DFT results

YScO3(100) (Pnma)/1L-WS2 | r2SCAN+rVV10 (remark: this method missed its lab check) | bulk-crystal DC dielectric constant of the film material in the thickness direction: 20.6 | ion-clamped dielectric constant of the film's bulk crystal perpendicular to the film plane: 4.44
Al2O3(0001) (R-3c)/Nb(111) (Im-3m) | r2SCAN+rVV10 (remark: this method missed its lab check) | bulk-crystal DC dielectric constant of the film material in the thickness direction: 11.2 | ion-clamped dielectric constant of the film's bulk crystal perpendicular to the film plane: 3.08